Computed values

Formula  System  Method  Remark  Final-state (FS) bond length of the new H–Ta bond [angstrom]
amorphous Ta2O5 with 4.7 OH per 100 Å² of surface  reaction C4H12NOSi* + H2 → C4H13NOSi + H* at a full inhibitor layer of bis(dimethylamino)dimethylsilane (bound by SiMe2(NMe2)2 + H* → SiC4H12N* + C2H7N; 3.1 per nm²), 1.27 nm² surface unit cell  r2SCAN+rVV10  one patch of a glass that a learned potential made; the slab has a lower form  1.95